Calculated properties

## N2S3O (No. 9), H interstitial (H_i)
the study of a defect in DD-RSH-CAM (with r2SCAN+rVV10's lattice and size correction) results
DD-RSH-CAM formation energy of H_i⁺ at the VBM referenced to H2 gas: -1.57 eV